## TiN(001)/a-HfO2/TiN(001) stack with 5.2 extra O atoms per nm², interstitial B (2.4 Å into the amorphous HfO2 from the electrode's outer plane; nearest its centre are B at 0.0 Å, O at 1.4 Å and O at 1.4 Å) in a stack
PBEsol on r2SCAN geometries results
remark: atoms' shifts narrowly missed their lab check; one small model of the interface; the stack has a lower, rebuilt form; includes a wider rearrangement of the stack
initial-state N 1s XPS shift produced by the defect at a single atomic site 3.3 Å from its center: 0.13 eV
initial-state O 1s XPS shift produced by the defect at a single atomic site 3.3 Å from its center: 0.03 eV
initial-state Hf 4f XPS shift produced by the defect at a single atomic site 3.4 Å from its center: 0.36 eV
initial-state O 1s XPS shift produced by the defect at a single atomic site 3.5 Å from its center: -0.37 eV